First-principles data

| Formula | Space group | Case | Method | Remark | Result |
|---|---|---|---|---|---|
| MnCuO2 | P-1 | at 4.5 GPa | DFT (PBEsol) | - | net moment 0.00 μB per atom |
| 4H-SiC | P6_3mc | +2.4% uniaxial strain along [1-100] | Vashishta (force field) | - | energy relative to the unstrained cell 5.888 meV/atom; uniaxial stress, positive in tension 7.533 GPa |
| rhombohedral KNbO3 | R3m | +2% uniaxial strain along [11-20] | GW (G0W0@LDA) | - | calculated smallest direct gap 4.447 eV |
| CaPt | P213 | - | PET-MAD-S 1.6 (machine-learned potential) | - | volume 21.7 Å³ per atom |
| SnTiPb2O6 | I4mm | - | DFT (PBEsol) | - | lattice constant a 5.657 Å; lattice constant c 8.085 Å; density 8.689 g/cm³; mean distance to the nearest neighbour 2.076 Å |
| GaIn2Sb3 | I-4m2 | - | PET-OMat-S (machine-learned potential) | without LO-TO splitting | top optical phonon 190 cm⁻¹ |
| Al3CoNbTi | Amm2 | - | DFT (PBEsol) | - | energy of formation -0.34 eV per atom |
| GaInPAs | Pm | +1.5% biaxial strain in the (100) plane | PET-OMat-S (machine-learned potential) | - | energy relative to the unstrained cell 4.444 meV/atom; mean in-plane stress, positive in tension 1.854 GPa |
| MnTlF3 | Pm-3m | - | DFT (r2SCAN) | - | volume 15.1 Å³ per atom |
| AlGa2NSb2 | I-4m2 | +2% biaxial strain in the (110) plane, other dimensions held | DFT (PBE) | - | density of states within about 0.2 eV of the Fermi level 0.354 states/eV per atom; energy relative to the unstrained cell 7.212 meV/atom; mean in-plane stress, positive in tension 2.421 GPa |
| TiNbAl4 | Amm2 | - | PET-MAD-S 1.6 (machine-learned potential) | without LO-TO splitting | top optical phonon 364 cm⁻¹ |
| GaOCl | - | sheet | DFT (r2SCAN) | - | electron affinity 6.67 eV |